DFT results

DFT-r2SCAN predicts that B2 AuZn has a one-dimensional r.m.s. amplitude of vibration of gold atoms at 298 K of 0.144 Å and a one-dimensional r.m.s. amplitude of vibration of zinc atoms at 298 K of 0.142 Å.